DFT results

Compound, Space group, System, Method, Formation energy [eV per atom]
Li4Ni(PO4)2, P21/c, -, r2SCAN+U, -2.44
chromium diselenide (CrSe2), C2/m, -, r2SCAN, -0.62
InGa3O3N2, P63/mmc, -, HSE06, -1.21
BaSrPt2O6, P31m, -, r2SCAN, -1.71
Sb6As8Te21, P31c, -, r2SCAN+rVV10, -0.03
CsTi2(PO4)3, R-3c, -, HSE06, -2.68
PtCuZn2, I4/mmm, -, r2SCAN+rVV10, -0.40
Mg2HgI6, P-1, -, HSE06, -0.93
LiCa2ICl4, P-1, -, r2SCAN, -2.37
Ti2Si, Pnma, -, r2SCAN, -0.66
Na11CuC12O12N12, C2, -, r2SCAN, -1.05
Cu23ZnAs7PoS32, Cm, -, HSE06, -0.29
LiInF4, Pbcn, -, r2SCAN+rVV10, -2.98
SbB7O12, P-1, -, r2SCAN, -2.38
Rh5Cd2SiB2, Pmm2, ISPIN = 1, r2SCAN, -0.45
Ti5B6, Cmmm, -, PBEsol, -0.95